Simulation summary

intermediate in the aqueous oxidation of the Si-Si bond of Si(OH)3-SiF3 (a cluster model of silicon) by peracetic acid, 3 further explicit waters, etchant at 1 mol/L, multistep oxidation; at this point: with the bond whole | ωB97M-V/SMD//B3LYP-D4 | Si-Si Wiberg bond order (bond to the leaving group): 0.77 | IAO charge on the central Si atom: 1.46 e | IAO charge on the leaving Si: 1.57 e
ZrSiO4 [I41/amd], vacancy of O, charge +1, spin 1/2, about Cs symmetry, nucleus: Zr with 8 O at 2.11 to 2.29 Å, 3.66 Å from the atom with the most spin | HSE06 (remark: this charge is never the stable one; the isotropic part is numerically unsure by about 3 MHz; the isotropic part lacks core polarization) | ⁹¹Zr isotropic hyperfine coupling constant: -15.2 MHz
a-Ga-Zn-O (cation ratio Ga:Zn = 1:2), Zn atom (with a share of the trapped electrons; neighbours O at 2.08 and 2.21 Å; H at 1.69 Å; nearest metal Ga at 2.52 Å; 1.36 Å from the defect) at an O vacancy holding one H (charge -1; as H on metal; the missing O was bonded to 1 Ga and 2 Zn; nearest metals Zn at 1.4 Å, Ga at 1.6 Å, Zn at 2.3 Å, Zn at 3.2 Å and Zn at 3.3 Å) | r2SCAN ΔSCF (remark: not checked against measurements; a learned potential made the glass; metals trap two of the electrons, and in HSE06 such forms are almost never as stable as charge +1; without the cell's charged background, about 0.2 eV higher per unit of positive charge) | Zn 2p BE shift vs. mean Zn BE of the defect-free film: 0.26 eV
bare Ge(100), with buckled dimers (p(2×2)), one impact of a neutral 15 eV Ar atom, incident along the normal, aimed at a point 0.1 Å from the highest Ge atom, on a line that passes 0.10 Å from Ge at the top and 1.87 Å from Ge 1.6 Å below the top, slab at 0 K | r2SCAN molecular dynamics (remark: one trajectory, not a mean) | smallest projectile–Ge internuclear distance during the collision: 1.64 Å | maximum Ge recoil energy in the slab: 11.45 eV